Computed values

Within r2SCAN, ScHfPd6 in P4/mmm is found to have a calculated VBM–CBM gap of 0.0 eV.